Simulation summary

Q: What does r2SCAN on r2SCAN+rVV10 geometries give for a C atom (bonded to 2 H and 2 C) of intact adsorbed (3-aminopropyl)triethoxysilane on Ru(0001) fully covered with fcc-site H (surface coverage 0.63 nm⁻²) (remark: at best metastable, as a reacted form is lower)?
A: The Bader atomic charge q(C) in the electronic ground state is -0.02 e.